{"compound": "tetragonal MnVWO6", "space_group": "#102", "method": "r²SCAN+U", "remark": "the magnetic order is undecided", "largest atomic magnetic moment [μB]": 4.02, "saturation magnetic polarisation Js [T]": 0.72, "energetic preference for ferromagnetism over the lowest-lying alternative ordering [meV per magnetic atom]": 0.0}